We ran r2SCAN+U and HSE06 on NiMnCr₂O₆ (space group R3) and found that its wavenumber ν̃ of the most intense IR line is 535 cm^-1, its integrated molar absorption coefficient of the strongest IR band is 3918 km/mol, its total IR intensity is 7476 km/mol and its frequency of the highest polar LO mode is 703 cm^-1.
We ran DFT (r2SCAN) on Sc₄Ti₃O₁₂ (space group P1̄) and found that its wavenumber ν̃ of the most intense IR line is 303 cm^-1, its integrated molar absorption coefficient of the strongest IR band is 1878 km/mol, its total IR intensity is 27105 km/mol and its frequency of the highest polar LO mode is 809 cm^-1.
We ran DFT (r2SCAN) on CaScO(BO₃) (space group Pnma) and found that its wavenumber ν̃ of the most intense IR line is 1234 cm^-1, its integrated molar absorption coefficient of the strongest IR band is 1269 km/mol, its total IR intensity is 6233 km/mol and its frequency of the highest polar LO mode is 1373 cm^-1.
When CoMn2SiO4 (space group Cm) is calculated with r2SCAN+U and HSE06, the wavenumber ν̃ of the most intense IR line is 875 cm^-1, the integrated molar absorption coefficient of the strongest IR band is 921 km/mol, the total IR intensity is 5148 km/mol and the frequency of the highest polar LO mode is 951 cm^-1.
We ran r2SCAN+rVV10 and r2SCAN on PbCN₂ (space group Pnma) and found that its wavenumber ν̃ of the most intense IR line is 2012 cm^-1, its integrated molar absorption coefficient of the strongest IR band is 5986 km/mol, its total IR intensity is 8513 km/mol and its frequency of the highest polar LO mode is 2164 cm^-1.
When monoclinic InNbO₄ is calculated with DFT (r2SCAN), the wavenumber ν̃ of the most intense IR line is 607 cm^-1, the integrated molar absorption coefficient of the strongest IR band is 1719 km/mol, the total IR intensity is 7446 km/mol and the frequency of the highest polar LO mode is 823 cm^-1.
We ran PBEsol+U on Ca₂PtRhO₆ (space group C2/m) and found that its wavenumber ν̃ of the most intense IR line is 507 cm^-1, its integrated molar absorption coefficient of the strongest IR band is 1985 km/mol, its total IR intensity is 7827 km/mol and its frequency of the highest polar LO mode is 683 cm^-1.
We ran DFT (r2SCAN) on ZnGeO₃ (space group C2/c) and found that its wavenumber ν̃ of the most intense IR line is 724 cm^-1, its integrated molar absorption coefficient of the strongest IR band is 541 km/mol, its total IR intensity is 2881 km/mol and its frequency of the highest polar LO mode is 864 cm^-1.